low-density non-crystalline InGaZnO4 (mass density 5.53 g/cm³), O atom (neighbours In at 2.09 Å (which has 5 O), In at 2.14 Å (4 O), In at 2.21 Å (5 O), In at 2.21 Å (6 O)), defect-free quenched configuration #7 by LAK ΔSCF on r2SCAN geometries (remark: not checked against measurements; a learned potential made the glass) → O 1s core-level shift (CLS) from the mean O binding energy in the pristine film 0.02 eV